Calculated properties

Within r2SCAN, an orthorhombic FeSe₂(100) slab (thickness t = 11.8 Å) is found to have an average nearest-neighbour interatomic distance of 2.318 angstrom, an extent of the slab's atomic coordinates along the surface normal of 11.54 angstrom and a shortest interatomic distance d_min of 2.244 angstrom. Within LDA, the (001) surface of CoB [Pnma] (5.8 Å film) is found to have an average nearest-neighbour interatomic distance of 1.870 angstrom, an extent of the slab's atomic coordinates along the surface normal of 4.528 angstrom and a shortest interatomic distance d_min of 1.713 angstrom. Within PBEsol, an Al1 As1 B2 Sb2(112̄0) slab [P3m1, No. 156] (thickness t = 5.7 Å) is found to have an average nearest-neighbour interatomic distance of 2.205 angstrom, an extent of the slab's atomic coordinates along the surface normal of 4.558 angstrom and a shortest interatomic distance d_min of 2.005 angstrom. Within PBE, a (010)-oriented surface of lautite (CuAsS) (thickness t = 3.8 Å) is found to have an average nearest-neighbour interatomic distance of 2.236 angstrom, an extent of the slab's atomic coordinates along the surface normal of 2.191 angstrom and a shortest interatomic distance d_min of 2.216 angstrom. A sheet of BN [P-6m2] (2 layers) was studied in rev-vdW-DF2, where its average nearest-neighbour interatomic distance equals 1.451 angstrom, its thickness t measured between outermost atomic centres equals 3.286 angstrom and its average interlayer spacing equals 3.285 angstrom. The (010) surface of K2AgTaS4 [Fddd] (6.8 Å film) was studied in PBE, where its average nearest-neighbour interatomic distance equals 2.536 angstrom, its extent of the slab's atomic coordinates along the surface normal equals 5.234 angstrom and its shortest interatomic distance d_min equals 2.286 angstrom. Within PBE, an As1 Ga2 P1(112̄0) slab [P3m1, No. 156] (thickness t = 4.0 Å) is found to have an average nearest-neighbour interatomic distance of 2.343 angstrom, an extent of the slab's atomic coordinates along the surface normal of 2.584 angstrom and a shortest interatomic distance d_min of 2.311 angstrom. A nanosheet of Cd1 O6 Sn5 [Pm, No. 6] (2L) was studied in PBE+D3(BJ), where its average nearest-neighbour interatomic distance equals 2.179 angstrom, its thickness t measured between outermost atomic centres equals 7.079 angstrom and its average interlayer spacing equals 4.715 angstrom. Within PBE, an anti-CdI2-type Ti₂O(101̄0) slab (thickness t = 7.7 Å) is found to have an average nearest-neighbour interatomic distance of 2.063 angstrom, an extent of the slab's atomic coordinates along the surface normal of 6.435 angstrom and a shortest interatomic distance d_min of 1.999 angstrom. a monoclinic AlNbO₄(001) slab [C2/m, No. 12] (thickness t = 18.5 Å) was studied in PBEsol, where its average nearest-neighbour interatomic distance equals 1.864 angstrom, its extent of the slab's atomic coordinates along the surface normal equals 16.93 angstrom and its shortest interatomic distance d_min equals 1.790 angstrom. Within PBEsol, a C4 Si1(101̄1) slab [R3̄m, No. 166] (thickness t = 7.1 Å) is found to have an average nearest-neighbour interatomic distance of 1.544 angstrom, an extent of the slab's atomic coordinates along the surface normal of 7.166 angstrom and a shortest interatomic distance d_min of 1.322 angstrom. a Ba1 Ni1 S2(100) slab [P4/nmm, No. 129] (thickness t = 4.3 Å) was studied in PBEsol, where its average nearest-neighbour interatomic distance equals 2.384 angstrom, its extent of the slab's atomic coordinates along the surface normal equals 2.458 angstrom and its shortest interatomic distance d_min equals 2.190 angstrom.